Calculated properties

With DFT-HSE06, we obtain for Ge on Al's site next to Si on Al's site in wurtzite AlN (P63mc) (charge +1, spin 1/2, about Cs symmetry, nucleus: N with 1 Si at 1.72 Å, 2 Al at 1.89 Å and 1 Ge at 2.24 Å, 2.24 Å from the atom with the most spin) (remark: this charge is never the stable one) a principal ¹⁴N hyperfine value (smallest in size) of 87.5 MHz, a principal ¹⁴N hyperfine value (middle in size) of 87.6 MHz, a principal ¹⁴N hyperfine value (largest in size) of 118 MHz and a core-polarization part of the isotropic ¹⁴N hyperfine coupling of -8.91 MHz.